Within PET-OMat-S (machine-learned potential), Ge$_5$Sn [P2$_1$] is found to have a volume of 23.3 Å³/atom.

BaP$_2$Ti [R$\bar{3}$m] was studied in r2SCAN, where its volume equals 22.8 Å³/atom.

Within PBEsol, CaCu4In [F-43m] (+0.75% uniaxial strain along [001]) is found to have a volume of 15.2 Å³/atom.

Within HSE06, AlGaLiNaS$_4$ [I$\bar{4}$] is found to have a volume of 21.6 Å³/atom.

Co$_2$PdY$_3$ [P4/mmm] was studied in PBEsol, where its volume equals 18.9 Å³/atom.

O$_3$Ru$_2$ [Immm] was studied in vdW-DF3-opt2, where its volume equals 11.1 Å³/atom.

Ag7In [Fm-3m] was studied in HSE06, where its volume equals 18.2 Å³/atom.

BiGaMg$_2$O$_6$ [R3] was studied in mBEEF (remark: doubtful: the cell isn't fully relaxed), where its volume equals 11.0 Å³/atom.